1. Au6Cu (space group R-3m): PBE density of states within about 0.4 eV of the Fermi level 0.293 states/eV per atom
2. Zr2CSe (space group R-3m, No. 166): AM05 (remark: doubtful) density of states within about 0.4 eV of the Fermi level 0.311 states/eV per atom
3. rock-salt cadmium oxide: PBEsol (remark: doubtful) density of states within about 0.4 eV of the Fermi level 0.050 states/eV per atom
4. AgAl intermetallic (space group P-6m2, No. 187): MS2 density of states within about 0.4 eV of the Fermi level 0.272 states/eV per atom